Calculated properties

According to HSE06, N,H-codoped monoclinic HfO<sub>2</sub> (P21/c) with N on 3.12% and H on 3.12% of anion sites (no external stress, supercell composition Hf<sub>32</sub>O<sub>60</sub>N<sub>2</sub>H<sub>2</sub>) (remark: not checked against measurements) has a shortest edge of the pseudocubic cell of 5.134 Å, a middle edge of the pseudocubic cell of 5.169 Å and a longest edge of the pseudocubic cell of 5.303 Å.

At the r2SCAN+rVV10 level, orthorhombic Hf<sub>0.5</sub>Zr<sub>0.5</sub>O<sub>2</sub> (Pbcn, nonpolar) doped with 3.12 cation% Y and 1.56 anion% F (relaxed lattice parameters and positions (zero stress), one Zr<sub>16</sub>Hf<sub>15</sub>YO<sub>63</sub>F SQS, no configurational averaging) (remark: not checked against measurements) shows a shortest edge of the pseudocubic cell of 4.975 Å, a middle edge of the pseudocubic cell of 5.207 Å and a longest edge of the pseudocubic cell of 5.677 Å.